Compound & Space group & Functional & Result \\
\hline
monoclinic Al3Au6Cu & P2_1/m, No. 11 & DFT-r2SCAN & nearest neighbours (Au–Al) 2.54 Å; nearest neighbours (Cu–Au) 2.60 Å \\
monoclinic La3B2N5 & P2_1/c, No. 14 & DFT-HSE06 & calculated least direct gap 2.09 eV; calculated band gap with spin-orbit coupling 2.01 eV \\